Compound, System, Functional, Remark, Computed mean energy of the majority-spin V d level in the gap (above the valence band edge) [eV], Computed bottom of the majority-spin V d level in the gap (above the valence band edge) [eV], Computed top of the majority-spin V d level in the gap (above the valence band edge) [eV], Filling of the majority-spin V d level in the gap [%], Share on V of the majority-spin V d level in the gap [%]
"V-doped ZnO (P63mc, 6.25% of Zn sites substituted, 2.6×10²¹ cm⁻³)", "periodic array of neutral dopants, at the undoped r2SCAN lattice, no spin-orbit coupling", HSE06 on r2SCAN geometries, not checked against measurements, 0.85, 0.79, 0.92, 100, 75